Calculated properties

Ba3Mg2Cu2P4 (space group P-3m1) by r²SCAN => effective mass of holes in the a–b plane 0.26 m_0, hole effective mass along [001] 37 m_0
BaBiAuTe3 (space group P21/m) by r2SCAN+rVV10 => hole effective mass along the b axis 0.28 m_0, mh at 2° to [100] 5.4 m_0, hole eff. mass (2° from ab-plane normal) 26 m_0
CaMnTeO6 (space group P312) by r2SCAN+U => effective mass of holes in the a–b plane 15 m_0, hole effective mass along [001] 8.7 m_0
Sr3MnBr8 (space group C222) by r2SCAN+U+rVV10 => hole mass along the a-axis 3.5 m_0, hole effective mass along [001] 3.6 m_0
LiSrTeI (space group R-3m) by r2SCAN+rVV10 => effective mass of holes in the a–b plane 1.0 m_0, hole effective mass along [001] 22 m_0
Li2PmNpO6 (space group R-3) by r²SCAN => effective mass of holes in the a–b plane 3.0 m_0, hole effective mass along [001] 4.0 m_0
MnGa2Cl8 (space group Pc) by r2SCAN+U+rVV10 => effective mass of holes at 6° to the bc-plane normal 7.0 m_0, effective hole mass along a direction tilted 6° from the c axis 30 m_0, hole effective mass along the b axis 37 m_0
C14H20MnN2O10 (space group P-1) by r2SCAN+rVV10 => mh at 2° to [100] 6.4 m_0, effective hole mass along a direction tilted 13° from the c axis 41 m_0
Mg3Zn3As4 (space group Cm) by r²SCAN => hole effective mass along the b axis 0.23 m_0, hole eff. mass (12° from ab-plane normal) 0.65 m_0, mh at 12° to [100] 2.6 m_0
BaMg2S3 (space group Immm) by r²SCAN => hole effective mass along the b axis 0.35 m_0, hole effective mass along [001] 0.82 m_0, hole mass along the a-axis 1.3 m_0
NaLaSe4 (space group P4/nbm) by r2SCAN+rVV10 => effective mass of holes in the a–b plane 0.37 m_0, hole effective mass along [001] 7.4 m_0
Pb4Fe3O8Br (space group P4/mmm) by r2SCAN+U => effective mass of holes in the a–b plane 0.72 m_0
dialuminum triselenide (Al2Se3) (space group Cc) by r2SCAN+rVV10 => hole eff. mass (8° from ab-plane normal) 0.67 m_0, mh at 8° to [100] 5.1 m_0, hole effective mass along the b axis 8.2 m_0
KScO2 (space group R-3m) by r²SCAN => effective mass of holes in the a–b plane 1.2 m_0, hole effective mass along [001] 8.5 m_0
Na3LaSm2Se6 (space group C2/m) by r2SCAN+rVV10 => effective hole mass along the ab-plane normal 0.72 m_0, hole effective mass along the b axis 1.8 m_0, hole mass along the a-axis 1.8 m_0
C9H10N4O3 (space group P-1) by r2SCAN+rVV10 => mh at 16° to [100] 5.8 m_0, hole eff. mass (12° from ab-plane normal) 12 m_0, hole mass mh at 13° off the b-axis 21 m_0